Relaxed structures from a DFT study of F on O's site next to Zr on Hf's site in HfO2 (Pca21)

They can include metastable forms and reference structures, such as a clean host or a free molecule. Learned potentials proposed many of the starting structures, and made any amorphous part.

A periodic cell (FHf47O95Zr, net moment 1 μB), relaxed in r2SCAN:
144
Lattice="-5.2462 -10.0603 5.0588 -5.2462 5.0301 -10.1176 5.2462 -5.0301 -10.1176" pbc="T T T"
Hf -0.133 -1.118 -17.791
O -1.39 -4.844 -16.451
O -1.424 0.114 -16.443
O -3.275 -2.854 -15.88
F -0.677 -2.16 -15.877
Hf -2.439 -6.187 -15.177
Zr 0.305 -3.956 -15.067
Hf -2.543 -1.127 -15.136
O -3.849 -5.23 -13.91
O -1.254 -4.864 -13.869
O -3.856 -0.183 -13.897
O -1.232 0.192 -13.919
O -4.554 -7.901 -13.363
O -1.933 -7.216 -13.357
O -4.529 -2.854 -13.368
O -1.905 -2.175 -13.392
O 0.711 -2.874 -13.311
Hf -5.415 -6.202 -12.651
Hf 2.443 -3.879 -12.655
Hf -2.798 -8.884 -12.644
Hf -0.192 -6.229 -12.611
Hf -2.783 -3.87 -12.65
Hf -0.179 -1.166 -12.633
Hf -2.794 1.192 -12.634
O -4.07 -10.232 -11.393
O -1.414 -9.867 -11.386
O -4.03 -5.228 -11.378
O -1.41 -4.837 -11.355
O 3.846 -4.838 -11.381
O -4.029 -0.197 -11.382
O -1.407 0.191 -11.386
O 1.212 -5.228 -11.334
O -3.324 -7.895 -10.819
O -5.959 -7.214 -10.843
O -0.707 -7.202 -10.785
O -3.321 -2.863 -10.829
O 1.929 -2.865 -10.811
O -5.946 -2.167 -10.826
O -0.703 -2.165 -10.825
O -3.321 2.165 -10.829
Hf -2.449 -11.232 -10.122
Hf -5.083 -8.884 -10.113
Hf 0.177 -8.895 -10.11
Hf -2.456 -6.2 -10.098
Hf 2.785 -6.197 -10.108
Hf -5.07 -3.854 -10.113
Hf 0.174 -3.853 -10.1
Hf -2.46 -1.171 -10.112
Hf -5.083 1.169 -10.124
O -3.853 -10.27 -8.856
O -6.461 -4.838 -8.859
O 4.036 -4.813 -8.864
O -3.851 -0.183 -8.854
O -6.469 0.2 -8.858
O -1.218 0.192 -8.862
O -1.221 -9.853 -8.849
O -3.84 -5.218 -8.843
O 1.417 -5.222 -8.818
O -1.214 -4.834 -8.835
O -1.915 -12.232 -8.316
O -4.549 -7.898 -8.301
O 0.708 -7.895 -8.289
O -7.168 -7.189 -8.296
O -1.932 -7.188 -8.27
O 3.343 -7.18 -8.26
O -4.547 -2.862 -8.289
O 0.7 -2.862 -8.277
O -7.163 -2.166 -8.3
O -1.927 -2.16 -8.292
O -4.56 2.176 -8.319
Hf -0.175 -11.23 -7.593
Hf -2.796 -8.894 -7.588
Hf 2.466 -8.894 -7.589
Hf -5.409 -6.194 -7.59
Hf -0.173 -6.204 -7.581
Hf -8.036 -3.855 -7.592
Hf -2.797 -3.847 -7.568
Hf 2.451 -3.849 -7.568
Hf -5.418 -1.159 -7.577
Hf -0.175 -1.158 -7.591
Hf -2.796 1.191 -7.598
O -4.031 -10.253 -6.321
O 1.223 -10.241 -6.323
O -1.406 -9.864 -6.324
O -9.266 -5.221 -6.326
O -4.029 -5.229 -6.316
O 1.188 -5.212 -6.297
O -6.643 -4.831 -6.33
O -1.412 -4.833 -6.311
O -3.96 -0.247 -6.326
O -1.387 0.231 -6.327
O -3.356 2.27 -5.891
O -0.696 -12.212 -5.772
O -3.318 -7.901 -5.763
O -5.942 -7.198 -5.783
O -0.684 -7.194 -5.757
O -8.562 -2.858 -5.773
O -5.935 -2.16 -5.756
O -0.702 -2.147 -5.771
O -3.312 -2.88 -5.732
O 1.927 -2.879 -5.744
Hf 0.176 -13.898 -5.084
Hf -2.456 -11.234 -5.058
Hf -5.074 -8.885 -5.054
Hf 0.176 -8.891 -5.058
Hf -7.683 -6.199 -5.073
Hf -2.453 -6.205 -5.057
Hf -5.071 -3.854 -5.044
Hf 0.139 -3.835 -5.048
Hf -2.445 -1.149 -5.049
O -3.841 -10.256 -3.793
O -1.212 -9.861 -3.796
O -9.092 -5.229 -3.806
O -3.84 -5.248 -3.791
O -6.476 -4.845 -3.801
O -1.219 -4.847 -3.787
O -1.219 0.179 -3.792
O -3.881 -0.366 -3.685
O -7.154 -7.2 -3.272
O -1.929 -12.22 -3.232
O -4.547 -7.902 -3.233
O -1.922 -7.202 -3.233
O -4.583 -2.931 -3.185
O 0.698 -2.866 -3.228
O -1.908 -2.19 -3.229
Hf -2.792 -8.893 -2.527
Hf -5.416 -6.201 -2.532
Hf -0.181 -6.21 -2.518
Hf -2.801 -3.862 -2.526
Hf -0.174 -1.173 -2.518
O -4.022 -10.263 -1.263
O -1.4 -9.869 -1.265
O -4.028 -5.235 -1.256
O -1.408 -4.838 -1.261
O -3.318 -7.905 -0.704
O -5.937 -7.186 -0.707
O -3.314 -2.87 -0.69
O -0.697 -2.153 -0.688
Hf -2.455 -11.226 0
Hf -5.078 -8.886 0
Hf -2.456 -6.206 0.003
O -3.841 -10.256 1.265
O -3.843 -5.232 1.269
O -4.548 -7.899 1.827
